| Formula | Case | Method | Remark | Bonded Cu–H distance [angstrom] | min. Cu-Cu bond distance [angstrom] | Cu-Cu bond length (max) [angstrom] |
|---|---|---|---|---|---|---|
| pristine copper (111) substrate | surface Cu atom (bonded to 2 H and 9 Cu; 0.1 Å above the adsorbate-free surface's top heavy atom) beside the adsorbed product of the step H2 → H* + H* (H2 dissociates at a bond to H), coverage = 1.14/nm2 | r2SCAN+rVV10 | the product may have lower forms | 1.73 | 2.51 | 2.59 |